Task: estimate the MACE-MPA-0 (machine-learned potential) result for tetragonal IrMgGe (P4/nmm, tetragonal).
Answer: K_0 113 GPa